| Compound | Symmetry | System | Method | Remark | Result |
|---|---|---|---|---|---|
| Pd2Ni3 | C2/m | (100) slab, film 11.2 angstroms in thickness | GGA-PBE | - | workfunction 4.8 eV |
| BiSbGa2Te6 | Pm | sheet, 2 layers | r²SCAN | doubtful | CBM depth below vacuum 4.5 eV |
| Hf3SSe5 | P3m1 | neutral S-on-Se antisite (site 3 of 5), 36-atom cell | r2SCAN+D3(BJ) | - | average outward breathing displacement of the defect's nearest neighbours -0.026 Å; maximum host-atom displacement Δr_max 0.027 Å |
| Hf2SSe2Te | P3m1 | neutral Se vacancy (V_Se) (site 1 of 2), pure-element reservoirs, 24-atom supercell | PET-MAD-S 1.6 (machine-learned potential) | doubtful: it includes the strain energy of another functional's geometry | formation energy E_f 4.0 eV |